Computed values

- amorphous InGaZnO4, Ga atom (bonded to 4 O; 3.86 Å from the defect) at an O vacancy holding two H (charge +2; as one H on metal and a hydroxyl; the missing O was bonded to 3 In and 1 Zn; nearest metals In at 1.8 Å, Zn at 2.0 Å, In at 2.4 Å, In at 2.6 Å and Ga at 3.5 Å): LAK on r2SCAN geometries (remark: such values missed their lab check; a learned potential made the glass; includes a lasting rearrangement of the glass) ⁷¹Ga NMR quadrupolar coupling parameter C_Q 9.9 MHz